r²SCAN gives RuRh [P-3m1] (+3% uniaxial strain along [11-20]) a lattice constant a of 2.711 Å, a lattice constant c of 17.12 Å, a density of 12.21 g/cm³, a mean distance to the nearest neighbour of 2.632 Å, a shortest distance from Ru to its first shell of neighbours of 2.612 Å and a longest distance from Ru to its first shell of neighbours of 2.789 Å.

r²SCAN predicts that FeCo3Pt3 [Cm] (remark: doubtful: it includes the strain energy of another functional's geometry) has a formation energy of -0.13 eV/atom.

HSE06 gives YFeZn5 [P4/mmm] (remark: not the ground state) a calculated band gap of 0.00 eV.

OFR2 gives Ru2Al3 [I4/mmm] (-1% biaxial strain in the (001) plane) a volume of 13.3 Å³/atom.

HSE06 predicts that Mg3ZnSeS2Te [Pmm2] (Pmm2 order with 57% unlike pairs) has a calculated band gap of 2.27 eV.

r²SCAN predicts that Ir2Ni2Cu2AlGa5 [I4mm] (at 4 GPa) has a density of states within about 0.4 eV of the Fermi level of 0.278 states/eV per atom.

r²SCAN gives AsTe2 [P-3m1] (remark: doubtful: the k-mesh, or the interpolation on it, may be too coarse) a density of states within about 0.2 eV of the Fermi level of 0.665 states/eV per atom and a mean Fermi velocity of 9.305 10⁵ m/s.

PBEsol gives Rb2CdSiTe4 [I-42m] a shear modulus (Hill average) of 9.08 GPa, a Young's modulus (Hill average) of 23.41 GPa, an elastic constant C11 of 30.58 GPa, an elastic constant C12 of 11.76 GPa and an elastic constant C13 of 8.47 GPa.